Calculated properties

Q: What does r²SCAN+U give for NiV2O6 (C2/c)?
A: The vibrational Helmholtz free energy at 50 K is 75 meV per atom, the vibrational Helmholtz free energy at 100 K is 73 meV per atom, the vibrational Helmholtz free energy at 200 K is 64 meV per atom, the vibrational Helmholtz free energy at 298 K is 47 meV per atom, the vibrational Helmholtz free energy at 600 K is -38 meV per atom and the vibrational Helmholtz free energy at 1000 K is -205 meV per atom.

Task: estimate the r2SCAN result for monoclinic ordered Mg0.25Zn0.75O (Cm).
Answer: vibrational Helmholtz free energy at 50 K 63 meV per atom, vibrational Helmholtz free energy at 100 K 61 meV per atom, vibrational Helmholtz free energy at 200 K 52 meV per atom, vibrational Helmholtz free energy at 298 K 35 meV per atom, vibrational Helmholtz free energy at 600 K -54 meV per atom and vibrational Helmholtz free energy at 1000 K -228 meV per atom

Q: What does r2SCAN give for triclinic magnesium pyrosulfate (P-1)?
A: The vibrational Helmholtz free energy at 50 K is 100 meV per atom, the vibrational Helmholtz free energy at 100 K is 99 meV per atom, the vibrational Helmholtz free energy at 200 K is 91 meV per atom, the vibrational Helmholtz free energy at 298 K is 77 meV per atom, the vibrational Helmholtz free energy at 600 K is 5 meV per atom and the vibrational Helmholtz free energy at 1000 K is -140 meV per atom.

Q: What does r2SCAN give for Mg6Cu16Si7 (Fm-3m)?
A: The vibrational Helmholtz free energy at 50 K is 37 meV per atom, the vibrational Helmholtz free energy at 100 K is 34 meV per atom, the vibrational Helmholtz free energy at 200 K is 19 meV per atom, the vibrational Helmholtz free energy at 298 K is -7 meV per atom, the vibrational Helmholtz free energy at 600 K is -128 meV per atom and the vibrational Helmholtz free energy at 1000 K is -347 meV per atom.

Q: What does r2SCAN give for BaVF7 (P21/m)?
A: The vibrational Helmholtz free energy at 50 K is 55 meV per atom, the vibrational Helmholtz free energy at 100 K is 51 meV per atom, the vibrational Helmholtz free energy at 200 K is 37 meV per atom, the vibrational Helmholtz free energy at 298 K is 15 meV per atom, the vibrational Helmholtz free energy at 600 K is -92 meV per atom and the vibrational Helmholtz free energy at 1000 K is -289 meV per atom.

Task: estimate the r²SCAN+rVV10 result for orthorhombic bismuth oxyfluoride (Pnma).
Answer: vibrational Helmholtz free energy at 50 K 42 meV per atom, vibrational Helmholtz free energy at 100 K 39 meV per atom, vibrational Helmholtz free energy at 200 K 22 meV per atom, vibrational Helmholtz free energy at 298 K -4 meV per atom, vibrational Helmholtz free energy at 600 K -124 meV per atom and vibrational Helmholtz free energy at 1000 K -342 meV per atom

Q: What does r²SCAN+rVV10 give for NH4TcO4 (I41/a)?
A: The vibrational Helmholtz free energy at 50 K is 177 meV per atom, the vibrational Helmholtz free energy at 100 K is 175 meV per atom, the vibrational Helmholtz free energy at 200 K is 165 meV per atom, the vibrational Helmholtz free energy at 298 K is 150 meV per atom, the vibrational Helmholtz free energy at 600 K is 78 meV per atom and the vibrational Helmholtz free energy at 1000 K is -60 meV per atom.

Task: estimate the r²SCAN+rVV10 result for orthorhombic InCrSe3 (Pnma).
Answer: vibrational Helmholtz free energy at 50 K 29 meV per atom, vibrational Helmholtz free energy at 100 K 24 meV per atom, vibrational Helmholtz free energy at 200 K 3 meV per atom, vibrational Helmholtz free energy at 298 K -29 meV per atom, vibrational Helmholtz free energy at 600 K -171 meV per atom and vibrational Helmholtz free energy at 1000 K -419 meV per atom

Task: estimate the r2SCAN result for BiScTeO6 (P-31c).
Answer: vibrational Helmholtz free energy at 50 K 66 meV per atom, vibrational Helmholtz free energy at 100 K 64 meV per atom, vibrational Helmholtz free energy at 200 K 54 meV per atom, vibrational Helmholtz free energy at 298 K 36 meV per atom, vibrational Helmholtz free energy at 600 K -53 meV per atom and vibrational Helmholtz free energy at 1000 K -227 meV per atom

Q: What does r2SCAN give for EuB2O4 (Pbcn)?
A: The vibrational Helmholtz free energy at 50 K is 104 meV per atom, the vibrational Helmholtz free energy at 100 K is 103 meV per atom, the vibrational Helmholtz free energy at 200 K is 93 meV per atom, the vibrational Helmholtz free energy at 298 K is 77 meV per atom, the vibrational Helmholtz free energy at 600 K is 0.0 meV per atom and the vibrational Helmholtz free energy at 1000 K is -151 meV per atom.

Q: What does r2SCAN give for trigonal LiSAF (P-31c)?
A: The vibrational Helmholtz free energy at 50 K is 58 meV per atom, the vibrational Helmholtz free energy at 100 K is 56 meV per atom, the vibrational Helmholtz free energy at 200 K is 45 meV per atom, the vibrational Helmholtz free energy at 298 K is 26 meV per atom, the vibrational Helmholtz free energy at 600 K is -70 meV per atom and the vibrational Helmholtz free energy at 1000 K is -254 meV per atom.

Task: estimate the r²SCAN+rVV10 result for rhombohedral SrSnTe2 (R-3m).
Answer: vibrational Helmholtz free energy at 50 K 14 meV per atom, vibrational Helmholtz free energy at 100 K 5 meV per atom, vibrational Helmholtz free energy at 200 K -28 meV per atom, vibrational Helmholtz free energy at 298 K -73 meV per atom, vibrational Helmholtz free energy at 600 K -256 meV per atom and vibrational Helmholtz free energy at 1000 K -559 meV per atom

Task: estimate the r²SCAN+rVV10 result for Ba3MgUS6 (R-3c).
Answer: vibrational Helmholtz free energy at 50 K 31 meV per atom, vibrational Helmholtz free energy at 100 K 27 meV per atom, vibrational Helmholtz free energy at 200 K 7 meV per atom, vibrational Helmholtz free energy at 298 K -23 meV per atom, vibrational Helmholtz free energy at 600 K -159 meV per atom and vibrational Helmholtz free energy at 1000 K -399 meV per atom

Task: estimate the r²SCAN+rVV10 result for alpha-Rb2Te (Pnma).
Answer: vibrational Helmholtz free energy at 50 K 9 meV per atom, vibrational Helmholtz free energy at 100 K -3 meV per atom, vibrational Helmholtz free energy at 200 K -43 meV per atom, vibrational Helmholtz free energy at 298 K -95 meV per atom, vibrational Helmholtz free energy at 600 K -300 meV per atom and vibrational Helmholtz free energy at 1000 K -632 meV per atom

Q: What does r²SCAN+rVV10 give for monoclinic AsSBr (P21/c)?
A: The vibrational Helmholtz free energy at 50 K is 30 meV per atom, the vibrational Helmholtz free energy at 100 K is 24 meV per atom, the vibrational Helmholtz free energy at 200 K is 1 meV per atom, the vibrational Helmholtz free energy at 298 K is -33 meV per atom, the vibrational Helmholtz free energy at 600 K is -179 meV per atom and the vibrational Helmholtz free energy at 1000 K is -431 meV per atom.

Q: What does r²SCAN+rVV10 give for tetragonal CdIn4I6 (P4/mnc)?
A: The vibrational Helmholtz free energy at 50 K is 8 meV per atom, the vibrational Helmholtz free energy at 100 K is -5 meV per atom, the vibrational Helmholtz free energy at 200 K is -48 meV per atom, the vibrational Helmholtz free energy at 298 K is -103 meV per atom, the vibrational Helmholtz free energy at 600 K is -315 meV per atom and the vibrational Helmholtz free energy at 1000 K is -658 meV per atom.

Q: What does r2SCAN give for tetragonal SrCu2Ge2 (I4/mmm)?
A: The vibrational Helmholtz free energy at 50 K is 25 meV per atom, the vibrational Helmholtz free energy at 100 K is 21 meV per atom, the vibrational Helmholtz free energy at 200 K is -1 meV per atom, the vibrational Helmholtz free energy at 298 K is -34 meV per atom, the vibrational Helmholtz free energy at 600 K is -180 meV per atom and the vibrational Helmholtz free energy at 1000 K is -433 meV per atom.

Q: What does r²SCAN+U give for orthorhombic NaMnVO4 (Pnma)?
A: The vibrational Helmholtz free energy at 50 K is 65 meV per atom, the vibrational Helmholtz free energy at 100 K is 63 meV per atom, the vibrational Helmholtz free energy at 200 K is 51 meV per atom, the vibrational Helmholtz free energy at 298 K is 33 meV per atom, the vibrational Helmholtz free energy at 600 K is -62 meV per atom and the vibrational Helmholtz free energy at 1000 K is -242 meV per atom.

Q: What does r2SCAN give for orthorhombic SrCaZnP2 (Cmc21)?
A: The vibrational Helmholtz free energy at 50 K is 33 meV per atom, the vibrational Helmholtz free energy at 100 K is 29 meV per atom, the vibrational Helmholtz free energy at 200 K is 11 meV per atom, the vibrational Helmholtz free energy at 298 K is -18 meV per atom, the vibrational Helmholtz free energy at 600 K is -148 meV per atom and the vibrational Helmholtz free energy at 1000 K is -380 meV per atom.

Task: estimate the r2SCAN result for CuAlTiS4 (Imma).
Answer: vibrational Helmholtz free energy at 50 K 43 meV per atom, vibrational Helmholtz free energy at 100 K 41 meV per atom, vibrational Helmholtz free energy at 200 K 28 meV per atom, vibrational Helmholtz free energy at 298 K 5 meV per atom, vibrational Helmholtz free energy at 600 K -105 meV per atom and vibrational Helmholtz free energy at 1000 K -310 meV per atom

Q: What does r²SCAN+U give for rhombohedral Sr3Fe2(SeO3)6 (R-3c)?
A: The vibrational Helmholtz free energy at 50 K is 64 meV per atom, the vibrational Helmholtz free energy at 100 K is 62 meV per atom, the vibrational Helmholtz free energy at 200 K is 50 meV per atom, the vibrational Helmholtz free energy at 298 K is 31 meV per atom, the vibrational Helmholtz free energy at 600 K is -65 meV per atom and the vibrational Helmholtz free energy at 1000 K is -247 meV per atom.

Q: What does r²SCAN+rVV10 give for trigonal CaMg2SbAs (P3m1)?
A: The vibrational Helmholtz free energy at 50 K is 32 meV per atom, the vibrational Helmholtz free energy at 100 K is 28 meV per atom, the vibrational Helmholtz free energy at 200 K is 10 meV per atom, the vibrational Helmholtz free energy at 298 K is -19 meV per atom, the vibrational Helmholtz free energy at 600 K is -151 meV per atom and the vibrational Helmholtz free energy at 1000 K is -385 meV per atom.

Q: What does r²SCAN+U give for trigonal Ba3Ta2VO9 (P-3m1)?
A: The vibrational Helmholtz free energy at 50 K is 57 meV per atom, the vibrational Helmholtz free energy at 100 K is 55 meV per atom, the vibrational Helmholtz free energy at 200 K is 44 meV per atom, the vibrational Helmholtz free energy at 298 K is 24 meV per atom, the vibrational Helmholtz free energy at 600 K is -74 meV per atom and the vibrational Helmholtz free energy at 1000 K is -260 meV per atom.

Task: estimate the r2SCAN result for monoclinic CaInF5 (C2/c).
Answer: vibrational Helmholtz free energy at 50 K 45 meV per atom, vibrational Helmholtz free energy at 100 K 42 meV per atom, vibrational Helmholtz free energy at 200 K 27 meV per atom, vibrational Helmholtz free energy at 298 K 2 meV per atom, vibrational Helmholtz free energy at 600 K -113 meV per atom and vibrational Helmholtz free energy at 1000 K -324 meV per atom

Q: What does r²SCAN+U give for BiMgCo3O8 (R-3m)?
A: The vibrational Helmholtz free energy at 50 K is 79 meV per atom, the vibrational Helmholtz free energy at 100 K is 78 meV per atom, the vibrational Helmholtz free energy at 200 K is 72 meV per atom, the vibrational Helmholtz free energy at 298 K is 61 meV per atom, the vibrational Helmholtz free energy at 600 K is -8 meV per atom and the vibrational Helmholtz free energy at 1000 K is -154 meV per atom.

Task: estimate the r2SCAN result for triclinic RbNa5Be8O11 (P-1).
Answer: vibrational Helmholtz free energy at 50 K 87 meV per atom, vibrational Helmholtz free energy at 100 K 86 meV per atom, vibrational Helmholtz free energy at 200 K 78 meV per atom, vibrational Helmholtz free energy at 298 K 64 meV per atom, vibrational Helmholtz free energy at 600 K -11 meV per atom and vibrational Helmholtz free energy at 1000 K -162 meV per atom

Q: What does r2SCAN give for orthorhombic Mg6Sn2Ge (Immm)?
A: The vibrational Helmholtz free energy at 50 K is 32 meV per atom, the vibrational Helmholtz free energy at 100 K is 29 meV per atom, the vibrational Helmholtz free energy at 200 K is 11 meV per atom, the vibrational Helmholtz free energy at 298 K is -17 meV per atom, the vibrational Helmholtz free energy at 600 K is -147 meV per atom and the vibrational Helmholtz free energy at 1000 K is -378 meV per atom.

Q: What does r2SCAN give for trigonal YAg2ScO4 (P-3m1)?
A: The vibrational Helmholtz free energy at 50 K is 53 meV per atom, the vibrational Helmholtz free energy at 100 K is 50 meV per atom, the vibrational Helmholtz free energy at 200 K is 36 meV per atom, the vibrational Helmholtz free energy at 298 K is 13 meV per atom, the vibrational Helmholtz free energy at 600 K is -95 meV per atom and the vibrational Helmholtz free energy at 1000 K is -295 meV per atom.

Q: What does r²SCAN+rVV10 give for Cs4Ga2Se5 (P-1)?
A: The vibrational Helmholtz free energy at 50 K is 18 meV per atom, the vibrational Helmholtz free energy at 100 K is 9 meV per atom, the vibrational Helmholtz free energy at 200 K is -24 meV per atom, the vibrational Helmholtz free energy at 298 K is -68 meV per atom, the vibrational Helmholtz free energy at 600 K is -248 meV per atom and the vibrational Helmholtz free energy at 1000 K is -545 meV per atom.

Q: What does r²SCAN+rVV10 give for orthorhombic Pb6LaO7Br (Cmcm)?
A: The vibrational Helmholtz free energy at 50 K is 38 meV per atom, the vibrational Helmholtz free energy at 100 K is 33 meV per atom, the vibrational Helmholtz free energy at 200 K is 11 meV per atom, the vibrational Helmholtz free energy at 298 K is -20 meV per atom, the vibrational Helmholtz free energy at 600 K is -157 meV per atom and the vibrational Helmholtz free energy at 1000 K is -396 meV per atom.

Q: What does r2SCAN give for Mg4B6O12Se (I-43m)?
A: The vibrational Helmholtz free energy at 50 K is 109 meV per atom, the vibrational Helmholtz free energy at 100 K is 108 meV per atom, the vibrational Helmholtz free energy at 200 K is 104 meV per atom, the vibrational Helmholtz free energy at 298 K is 94 meV per atom, the vibrational Helmholtz free energy at 600 K is 38 meV per atom and the vibrational Helmholtz free energy at 1000 K is -86 meV per atom.

Q: What does r2SCAN give for RbUO2(NO3)3 (R-3c)?
A: The vibrational Helmholtz free energy at 50 K is 93 meV per atom, the vibrational Helmholtz free energy at 100 K is 89 meV per atom, the vibrational Helmholtz free energy at 200 K is 74 meV per atom, the vibrational Helmholtz free energy at 298 K is 52 meV per atom, the vibrational Helmholtz free energy at 600 K is -46 meV per atom and the vibrational Helmholtz free energy at 1000 K is -227 meV per atom.